Calculated properties

r2SCAN meta-GGA run on Sc4InN5 (I4/m) finished: conduction-band effective mass = 0.52 m_0